Simulation summary

ωB97M-V/SMD//B3LYP-D4 gives the aqueous cleavage of the As-O bond of As(OH)2-OAs(OH)2 (a cluster model of the native oxide of a III-V compound of As) by acid hydrolysis with H3O⁺ (3 further explicit waters, etchant at 1 mol/L, associative path) (remark: this method missed its lab check; the change with temperature is unreliable; probably too high, as the hydronium must stay beside the bond) a Gibbs free energy barrier at 80 °C (largest rise from the reactants or any preceding minimum) of 68.1 kJ mol⁻¹, a log10 of the per-bond transition state theory rate in s⁻¹ at 80 °C in 1 M etchant of 2.8, a Gibbs free energy barrier at 160 °C (largest rise from the reactants or any preceding minimum) of 83.0 kJ mol⁻¹ and a log10 of the per-bond transition state theory rate in s⁻¹ at 160 °C in 1 M etchant of 2.9.

optB88-vdW//rev-vdW-DF2 gives the elementary step cyclo[CH(SiH3)CHCHCHCH]* → cyclo[CH(SiH2)CHCHCHCH]* + H* over Si-terminated PtSi(011) (lattice parameters b < a < c) (remark: not checked against measurements) a reaction energy for separately adsorbed reactants and products of -0.85 eV.

r2SCAN with HSE06 band edges gives interstitial Ta in ferroelectric orthorhombic hafnium dioxide (remark: a lower state may be missing; a further charge may be stable) a most positive thermodynamically stable charge state of 5 e and a lowest stable charge state q of -1 e.

RPBE on rescaled rev-vdW-DF2 geometries predicts that O in place of one Ti atom 4.7 Å below the Si-terminated C54-TiSi2(111) surface (axes a < b < c, O relaxes off the site) (remark: the same calculation in rev-vdW-DF2 missed its lab check on pure metals; the clean surface is partly reconstructed) has an E_f(O_Ti) referenced to H2O(g) − H2(g) and solid Ti of 3.81 eV.

r2SCAN+rVV10 gives the reaction O-H* + Ru(C6H6)(chd) → O-Ru(C6H6)(chd·H)* (Ru(C6H6)(chd) = (benzene)(1,3-cyclohexadiene)ruthenium) at a full inhibitor layer of acetic acid (bound by AcOH + OH* → C2H3O2* + H2O; 3.4 per nm²), less one molecule per cell, on amorphous SiO2 with 4.1 OH per 100 Å² of surface (1.45 nm² cell) (remark: a spectator ligand has slipped on or left its metal; an unconfirmed saddle; one patch of a glass that a learned potential made; the slab has a lower form) a Bader charge of the reacting O atom at the transition state of -1.54 e, a Bader charge of the reacting H atom at the transition state of 0.31 e, a Bader charge of the reacting Ru atom at the transition state of 0.85 e and a Bader charge of the reacting C atom at the transition state of -0.17 e.

PBE0-D3(BJ) gives gaseous Cu(hfac)2(PMe3) (hfac: hexafluoroacetylacetonato) a shortest centre–ligand Cu–O bond length of 1.946 Å, a max. Cu-O bond length (central atom to ligand) of 2.198 Å, a Cu-P internuclear separation (center-ligand) of 2.303 Å, an IAO net atomic charge on the central copper atom of 1.19 e and a QTAIM atomic charge q(Cu) at the central atom of 1.13 e.

HSE06 on r2SCAN geometries predicts that the 24 Zn atoms in InGaZnO4 (amorphous, low density, 5.53 g/cm³) (defect-free, quenched sample 1) (remark: such values missed their lab check; a learned potential made the glass) has a site-averaged absolute value of C_Q for ⁶⁷Zn (all Zn sites) of 21.9 MHz, a site-averaged magnitude of the ⁶⁷Zn NMR quadrupolar coupling C_Q (20 sites with 4 O in the first coordination shell) of 22.3 MHz and a site-averaged magnitude of the ⁶⁷Zn NMR quadrupolar coupling C_Q (4 sites with 5 O in the first coordination shell) of 19.9 MHz.

binary-encounter-Bethe (BEB) theory on Hartree-Fock orbitals with an ωB97M-V threshold gives gaseous W(CO)3(N2) (name: tricarbonyl(dinitrogen)tungsten) (remark: not checked against measurements; its ionization threshold is unsure; Hartree-Fock's electronic state may differ from DFT's) a total electron-impact ionization cross section Q_ion(50 eV) of 15.1 Å², a total electron-impact ionization cross section Q_ion(70 eV) of 16.4 Å², a total electron-impact ionization cross section Q_ion(100 eV) of 16.4 Å², a total electron-impact ionization cross section Q_ion(200 eV) of 13.7 Å², a total electron-impact ionization cross section Q_ion(500 eV) of 8.36 Å² and a total electron-impact ionization cross section Q_ion(1000 eV) of 5.16 Å².

rev-vdW-DF2 predicts that Ta in place of one Si atom 0.6 Å below the Si-terminated hexagonal MoSi2(10-11) surface has a vertical offset of Ta above the highest atoms of the clean substrate of -0.27 Å, an off-site displacement of Ta of 0.32 Å, a nearest Ta–Si separation of 2.66 Å, a nearest Ta–Mo separation of 2.73 Å, a Bader charge of the tantalum atom of 0.74 e and a greatest distance moved by a host atom of 0.13 Å.

RPBE gives Mo bicrystal (bcc) with O interstitial at its asymmetric Σ27 (1 -4 1)/(-11 -4 5) boundary, 35.4° (site ranked 55 of 87 from the most stable by a learned potential, 0.79 solute atoms per nm²) (remark: not checked against measurements; the solute changed the boundary's structure) a ΔE_seg (reference: solute at its most stable site in bulk Mo, negative = favourable) of -1.85 eV.

r2SCAN meta-GGA gives an O atom (bonded to 4 In; 2.79 Å from the defect) at interstitial H (charge -1; as H on metal; nearest metals In at 1.7 Å, Zn at 2.3 Å, Ga at 3.0 Å, In at 3.4 Å and In at 3.4 Å) in amorphous phase of In-Ga-Zn-O with 2:1:1 cation stoichiometry (remark: such values missed their lab check; a learned potential made the glass; usually not the lowest form at this charge) a NQCC C_Q for ¹⁷O of -1.98 MHz and an electric field gradient asymmetry parameter of 0.59.

transition-state theory on rev-vdW-DF2//r2SCAN+rVV10 gives (dimethylamino)trimethylsilane adsorbed on Co(0001) slab carrying a complete H adlayer in the fcc hollows (0.84 nm² cell) (remark: not checked against measurements; another reaction may be faster) an Arrhenius desorption activation energy of the intact molecule at 250 °C of 0.49 eV, a log10 of the rate coefficient for molecular desorption in s⁻¹ at 150 °C of 10.9, a log10 of the rate coefficient for molecular desorption in s⁻¹ at 250 °C of 12.0 and a log10 of the rate coefficient for molecular desorption in s⁻¹ at 350 °C of 12.8.

HSE06 hybrid DFT gives near-interfacial V_O defect with one N atom added, a-Al2O3 on a-InGaZn4O7 (1.0 Å into the amorphous InGaZn4O7 from interface 1) (remark: one site in one model; a metastable level; this method missed its lab check) a defect level (0/-1) above EV of a-InGaZn4O7 of 1.25 eV.

LAK gives CaAuAl (Pnma, no. 62) (r2SCAN structure, axes b < a < c) a ρλ along the a axis at constant λ of 26.6 ×10⁻¹⁶ Ω m², a b-axis ρ₀λ figure of merit in the constant-mean-free-path approximation of 16.8 ×10⁻¹⁶ Ω m², a ρλ along the c axis at constant λ of 19.7 ×10⁻¹⁶ Ω m² and a ρ·λ (constant-MFP model, with ρ taken as 3/Tr σ) of 20.3 ×10⁻¹⁶ Ω m².

r2SCAN on r2SCAN+rVV10 geometries gives the reaction Si-O + HF → Si-F + H-O of one molecule with one Si-O bond in phosphorus-doped oxide (PSG) with 1 P per 8 Si (Si32P4O74 cell) (at one 1.61 Å bond picked as typical, with the attacked Si bonded to 4 O, and the leaving O to 2 Si at an angle of 162° to the bond) (remark: not checked against measurements; the glass is a bond-switching model) a relative energy ΔE of the reactant complex (free gas + empty glass = 0) of -0.60 eV.

r2SCAN meta-GGA gives the H-H pair (H(i)–H(i)) in magnesium monoxide (charge 0) a Bader effective charge of an individual O atom at a distance of 1.6 Å from the defect center of -1.51 e, an average net Bader charge of 3 magnesium atoms at a distance of 1.9 Å from the defect centre of 1.66 e, an average net Bader charge of 3 oxygen atoms at a distance of 2.4 Å from the defect centre of -1.66 e, a Bader effective charge of an individual Mg atom at a distance of 2.6 Å from the defect center of 1.67 e, an average net Bader charge of 3 magnesium atoms at a distance of 2.9 Å from the defect centre of 1.66 e and an average net Bader charge of 3 oxygen atoms at a distance of 3.1 Å from the defect centre of -1.67 e.

LDA on r2SCAN+rVV10 geometries predicts that a freestanding (100)-oriented Hf0.5Zr0.5O2 thin film 4 cation layers thick, cut from the ferroelectric orthorhombic Pca2_1 phase (polar axis c, Hf and Zr in alternate planes, bare) (remark: not checked against measurements) has a parent bulk phase energy with the monoclinic (P21/c) bulk set to zero of 43.3 meV per cation.

r2SCAN meta-GGA gives wurtzite Ga0.75Sc0.25N with Lu on 16.7% of the cation sites (stress-free, one quasi-random Ga28Sc12Lu8N48 cell) (remark: not checked against measurements) a c-axis longitudinal speed of sound under open-circuit conditions of 6.05 km/s.

PBE0-D3(BJ) predicts that gaseous SbMe2(NCO) has a Sb-C internuclear separation (center-ligand) of 2.142 Å, a Sb-N internuclear separation (center-ligand) of 2.046 Å, an IAO net atomic charge on the central antimony atom of 0.96 e and a QTAIM atomic charge q(Sb) at the central atom of 1.34 e.

r2SCAN-D4//PBE0-D3(BJ) gives the gas-phase reaction WOCl4 + H2O → WOCl3(OH) + HCl (remark: not checked against measurements) a ΔH_rxn at 298 K of 0.4 kJ mol⁻¹.

LAK on r2SCAN geometries predicts that an H atom (of a hydroxyl; nearest O at 0.968 and 2.36 Å; its O has Zn at 1.96 Å (which has 4 O), Zn at 2.28 Å (5 O), In at 2.53 Å (6 O)) at interstitial H (charge -1; as a hydroxyl; nearest metals Zn at 2.5 Å, In at 2.6 Å, Ga at 2.6 Å, Zn at 2.6 Å and Zn at 2.7 Å) in amorphous In-Ga-Zn oxide (In:Ga:Zn = 2:1:2) (remark: such values missed their lab check, which had only other elements; a learned potential made the glass; it may ionize in a larger cell; metals trap two of the electrons, and in HSE06 such forms are almost never as stable as charge +1) has an electric quadrupole coupling constant C_Q of the ²H nucleus of 0.293 MHz and an electric field gradient asymmetry parameter of 0.03.

optB88-vdW//rev-vdW-DF2 predicts that NO* dissociation to N* and O* on the Ru(0001) surface (remark: the same calculation in rev-vdW-DF2 missed its lab check) has an energy barrier for the surface reaction from the adsorbed initial state of 0.90 eV.

PBE0-D3(BJ)//ωB97X-D3(BJ) predicts that the gas-phase dissociative electron attachment e⁻ + PCl2(OSiMe3) → PCl2⁻ + OSiMe3 (remark: not checked against measurements) has a thermochemical threshold at 0 K of 2.76 eV.

r2SCAN+rVV10 gives a single He atom on free-standing nanoporous graphene (one hexagon of six C atoms removed, 6 pore-edge atoms substituted by N) (at the transition state for passing through) an E_def(sheet) of 0.00 eV and a net spin magnetisation of 0.00 μB.